single Fe adatom on clean TiC(100), unreacted with the surface by RPBE (remark: the same calculation in r2SCAN+rVV10 missed its lab check) => adatom adsorption energy vs. free atom, sign chosen so that positive means bound 2.60 eV
isolated Nb adatom on hydroxylated α-Al2O3(0001) with 15.3 bridging OH per nm², unreacted with the surface by rev-vdW-DF2 (remark: the same calculation in r2SCAN+rVV10 missed its lab check; rests on an intact structure that is metastable against reacting with the surface; the program warned about an electronic state) => adatom adsorption energy vs. free atom, sign chosen so that positive means bound 1.48 eV
isolated Ti atom on 2×1-reconstructed Si(100) with each dimer atom capped by one H, surface reaction allowed by rev-vdW-DF2 (remark: the same calculation in r2SCAN+rVV10 missed its lab check; an atom lies within the surface; it reacts with the surface, and a lower structure may well be missing) => adatom adsorption energy vs. free atom, sign chosen so that positive means bound 3.66 eV
single Ta adatom on clean Ge(100)-p(2×2) with buckled dimers, surface reaction allowed by HSE06+D3(BJ)//r2SCAN+rVV10 (remark: the same calculation in r2SCAN+rVV10 missed its lab check; may include a change of the surface itself; an atom lies within the surface; it reacts with the surface, and a lower structure may well be missing) => adatom adsorption energy vs. free atom, sign chosen so that positive means bound 7.16 eV